Relaxed structures from a DFT study of Ru(Me-amd) adsorbed on Al/Ru-terminated RuAl(110)

They can include metastable forms and reference structures, such as a clean host or a free molecule. Learned potentials proposed many of the starting structures, and made any amorphous part.

A slab (Al32C4H9N2Ru33), relaxed in rev-vdW-DF2 with the first 32 atoms held:
80
Lattice="10.3674 0 0 -3.4558 9.7744 0 0 0 25" pbc="T T F"
Ru 0.864 1.222 6
Al 3.456 1.222 6
Ru 6.048 1.222 6
Al 8.639 1.222 6
Al 0 3.665 6
Ru 2.592 3.665 6
Al 5.184 3.665 6
Ru 7.776 3.665 6
Ru -0.864 6.109 6
Al 1.728 6.109 6
Ru 4.32 6.109 6
Al 6.912 6.109 6
Al -1.728 8.553 6
Ru 0.864 8.553 6
Al 3.456 8.553 6
Ru 6.048 8.553 6
Al 0 0 8.116
Ru 2.592 0 8.116
Al 5.184 0 8.116
Ru 7.776 0 8.116
Ru -0.864 2.444 8.116
Al 1.728 2.444 8.116
Ru 4.32 2.444 8.116
Al 6.912 2.444 8.116
Al -1.728 4.887 8.116
Ru 0.864 4.887 8.116
Al 3.456 4.887 8.116
Ru 6.048 4.887 8.116
Ru -2.592 7.331 8.116
Al 0 7.331 8.116
Ru 2.592 7.331 8.116
Al 5.184 7.331 8.116
Ru 0.867 1.224 10.201
Al 3.465 1.217 10.213
Ru 6.062 1.219 10.212
Al 8.646 1.231 10.199
Al -0.006 3.676 10.217
Ru 2.566 3.667 10.19
Al 5.171 3.655 10.2
Ru 7.774 3.663 10.21
Ru -0.858 6.101 10.223
Ru 4.313 6.105 10.245
Al 6.907 6.108 10.222
Al -1.717 8.548 10.215
Ru 0.88 8.54 10.22
Al 3.449 8.539 10.227
Ru 6.059 8.574 10.181
Al 1.726 6.117 10.288
Al 0.003 0.014 12.325
Ru 2.573 0.018 12.304
Ru 7.748 0.087 12.282
Al 1.731 2.443 12.305
Ru 4.34 2.423 12.299
Ru 9.498 2.439 12.291
Al 6.908 2.5 12.346
Al 3.344 4.776 12.3
Al 8.569 4.881 12.324
Ru -2.579 7.328 12.309
Al -0.009 7.359 12.327
Al 5.223 7.51 12.257
Al 1.714 9.744 12.326
Ru 0.797 4.904 12.421
Ru 5.926 4.906 12.382
Ru 2.592 7.276 12.506
Ru 4.567 6.07 14.022
N 1.12 4.933 14.505
N 2.597 6.777 14.565
H -0.326 3.421 14.658
H 3.063 8.808 14.862
C 1.93 5.724 15.183
C 0.465 3.864 15.277
H 1.181 3.062 15.534
C 2.951 7.904 15.469
H 3.919 7.73 15.986
H 0.007 4.249 16.203
H 2.174 8.068 16.231
C 2.155 5.506 16.662
H 2.297 4.438 16.872
H 3.041 6.037 17.021
H 1.289 5.845 17.257

A slab (Al32C4H9N2Ru33), relaxed in rev-vdW-DF2 with the first 32 atoms held:
80
Lattice="10.3674 0 0 -3.4558 9.7744 0 0 0 25" pbc="T T F"
Ru 0.864 1.222 6
Al 3.456 1.222 6
Ru 6.048 1.222 6
Al 8.639 1.222 6
Al 0 3.665 6
Ru 2.592 3.665 6
Al 5.184 3.665 6
Ru 7.776 3.665 6
Ru -0.864 6.109 6
Al 1.728 6.109 6
Ru 4.32 6.109 6
Al 6.912 6.109 6
Al -1.728 8.553 6
Ru 0.864 8.553 6
Al 3.456 8.553 6
Ru 6.048 8.553 6
Al 0 0 8.116
Ru 2.592 0 8.116
Al 5.184 0 8.116
Ru 7.776 0 8.116
Ru -0.864 2.444 8.116
Al 1.728 2.444 8.116
Ru 4.32 2.444 8.116
Al 6.912 2.444 8.116
Al -1.728 4.887 8.116
Ru 0.864 4.887 8.116
Al 3.456 4.887 8.116
Ru 6.048 4.887 8.116
Ru -2.592 7.331 8.116
Al 0 7.331 8.116
Ru 2.592 7.331 8.116
Al 5.184 7.331 8.116
Al 3.429 1.184 10.148
Al 6.943 6.154 10.149
Ru 0.855 1.223 10.209
Al 8.636 1.229 10.201
Al -0.004 3.663 10.216
Ru 2.606 3.658 10.25
Al 5.179 3.66 10.191
Ru -0.85 6.108 10.206
Al 1.736 6.109 10.201
Ru 0.868 8.545 10.209
Al 3.455 8.549 10.216
Al -1.728 8.553 10.233
Ru 6.042 8.565 10.206
Ru 6.036 1.233 10.25
Ru 7.753 3.677 10.251
Ru 4.338 6.091 10.251
Ru 7.823 0 12.301
Ru 2.628 0.052 12.31
Ru 4.274 2.379 12.321
Ru 9.51 2.405 12.306
Al -1.691 4.864 12.344
Ru 0.846 4.932 12.301
Ru 6.091 4.949 12.303
Ru 2.553 7.325 12.306
Ru 7.746 7.29 12.311
Al 5.149 7.36 12.343
Al 6.944 2.407 12.394
Al 1.681 2.474 12.354
Al 3.407 4.906 12.392
Al -0.049 7.37 12.354
Al -3.403 9.742 12.354
Al 1.772 9.741 12.354
Ru 5.187 3.682 14.058
H 7.897 2.085 15.437
H 2.731 5.667 15.42
H 8.346 3.789 15.679
H 4.171 6.685 15.655
N 6.263 3.325 15.789
N 4.465 4.572 15.78
C 7.655 2.992 16.009
C 3.665 5.761 15.992
C 5.676 4.403 16.331
H 6.821 6.155 16.738
H 7.841 2.782 17.077
H 3.405 5.869 17.059
C 6.321 5.346 17.296
H 7.077 4.837 17.905
H 5.573 5.807 17.954

A slab (Al32C4H9N2Ru33), relaxed in rev-vdW-DF2 with the first 32 atoms held:
80
Lattice="10.3674 0 0 -3.4558 9.7744 0 0 0 25" pbc="T T F"
Ru 0.864 1.222 6
Al 3.456 1.222 6
Ru 6.048 1.222 6
Al 8.639 1.222 6
Al 0 3.665 6
Ru 2.592 3.665 6
Al 5.184 3.665 6
Ru 7.776 3.665 6
Ru -0.864 6.109 6
Al 1.728 6.109 6
Ru 4.32 6.109 6
Al 6.912 6.109 6
Al -1.728 8.553 6
Ru 0.864 8.553 6
Al 3.456 8.553 6
Ru 6.048 8.553 6
Al 0 0 8.116
Ru 2.592 0 8.116
Al 5.184 0 8.116
Ru 7.776 0 8.116
Ru -0.864 2.444 8.116
Al 1.728 2.444 8.116
Ru 4.32 2.444 8.116
Al 6.912 2.444 8.116
Al -1.728 4.887 8.116
Ru 0.864 4.887 8.116
Al 3.456 4.887 8.116
Ru 6.048 4.887 8.116
Ru -2.592 7.331 8.116
Al 0 7.331 8.116
Ru 2.592 7.331 8.116
Al 5.184 7.331 8.116
Al 3.429 1.184 10.148
Al 6.943 6.154 10.149
Ru 0.855 1.223 10.209
Ru 6.036 1.233 10.25
Al 8.636 1.229 10.201
Al -0.003 3.663 10.216
Ru 2.606 3.658 10.25
Al 5.18 3.659 10.191
Ru -0.85 6.108 10.206
Al 1.736 6.109 10.201
Ru 0.868 8.545 10.209
Al 3.455 8.549 10.216
Al -1.728 8.553 10.233
Ru 6.042 8.566 10.206
Ru 7.753 3.677 10.251
Ru 4.338 6.091 10.252
Ru 2.629 0.052 12.31
Ru 4.274 2.38 12.322
Ru 9.511 2.405 12.306
Al -1.69 4.864 12.343
Ru 0.847 4.931 12.301
Ru 6.092 4.949 12.302
Ru 2.553 7.325 12.306
Ru 7.747 7.29 12.311
Al 5.149 7.359 12.343
Ru 4.367 9.773 12.301
Al 6.944 2.405 12.393
Al 1.681 2.474 12.354
Al 3.408 4.905 12.393
Al -0.049 7.37 12.354
Al -3.402 9.741 12.354
Al 1.772 9.741 12.354
Ru 5.193 3.681 14.058
H 7.899 2.065 15.426
H 2.766 5.694 15.425
H 8.361 3.768 15.658
H 4.217 6.698 15.653
N 6.276 3.318 15.784
N 4.489 4.583 15.782
C 7.667 2.976 15.996
C 3.703 5.781 15.994
C 5.704 4.406 16.323
H 6.913 6.121 16.703
H 7.859 2.77 17.063
H 3.447 5.894 17.061
C 6.371 5.348 17.274
H 7.098 4.825 17.906
H 5.634 5.855 17.91

A slab (Al32C4H9N2Ru33), relaxed in rev-vdW-DF2 with the first 32 atoms held:
80
Lattice="10.3674 0 0 -3.4558 9.7744 0 0 0 25" pbc="T T F"
Ru 0.864 1.222 6
Al 3.456 1.222 6
Ru 6.048 1.222 6
Al 8.639 1.222 6
Al 0 3.665 6
Ru 2.592 3.665 6
Al 5.184 3.665 6
Ru 7.776 3.665 6
Ru -0.864 6.109 6
Al 1.728 6.109 6
Ru 4.32 6.109 6
Al 6.912 6.109 6
Al -1.728 8.553 6
Ru 0.864 8.553 6
Al 3.456 8.553 6
Ru 6.048 8.553 6
Al 0 0 8.116
Ru 2.592 0 8.116
Al 5.184 0 8.116
Ru 7.776 0 8.116
Ru -0.864 2.444 8.116
Al 1.728 2.444 8.116
Ru 4.32 2.444 8.116
Al 6.912 2.444 8.116
Al -1.728 4.887 8.116
Ru 0.864 4.887 8.116
Al 3.456 4.887 8.116
Ru 6.048 4.887 8.116
Ru -2.592 7.331 8.116
Al 0 7.331 8.116
Ru 2.592 7.331 8.116
Al 5.184 7.331 8.116
Al 8.69 1.273 10.127
Ru 0.884 1.21 10.204
Al 3.474 1.238 10.216
Al 5.16 3.645 10.239
Al -0.005 3.662 10.227
Ru 2.588 3.652 10.217
Ru 7.747 3.667 10.235
Ru -0.87 6.104 10.205
Al 1.714 6.074 10.168
Ru 4.328 6.116 10.236
Al 6.921 6.118 10.201
Al -1.735 8.54 10.21
Ru 0.867 8.533 10.226
Al 3.441 8.537 10.178
Ru 6.027 8.554 10.242
Ru 6.096 1.224 10.29
Ru 2.526 0.032 12.285
Al 5.034 0.053 12.273
Ru 7.865 0.065 12.254
Ru 9.46 2.403 12.302
Al -1.701 4.851 12.336
Ru 0.867 4.924 12.311
Al 3.436 4.905 12.31
Ru 6.048 4.931 12.278
Ru 2.556 7.312 12.328
Ru 7.779 7.311 12.313
Al -0.042 7.352 12.328
Al -3.43 9.752 12.347
Al 1.68 2.482 12.354
Ru 4.271 2.502 12.433
Al 5.177 7.33 12.411
Al 6.864 2.415 12.52
Ru 3.151 8.983 13.984
N 5.687 2.53 14.21
H 6.489 4.521 14.207
C 5.848 3.847 14.851
C 4.981 1.62 14.981
N 5.373 0.342 15.089
H 4.908 4.367 15.074
H 0.064 9.084 15.325
H 3.468 3.066 15.53
H 6.447 3.749 15.777
H 1.522 8.174 15.784
C 1.056 9.175 15.81
H 3.041 1.398 15.904
C 3.872 2.113 15.883
H 4.237 2.241 16.918
H 0.932 9.46 16.867
